{"formula": "M-phase (P21/c) ZrO2 (-111) film with 6 layers of metal ions and vacuum on both sides", "case": "unpassivated slab, 2×1 in-plane supercell, 1 Si in place of Zr per 89 Å², dopants in the outermost cation plane", "xc": "r²SCAN+rVV10", "remark": "this method missed its lab check", "segregation energy relative to the film center (negative = favorable) [eV per Si]": -1.342}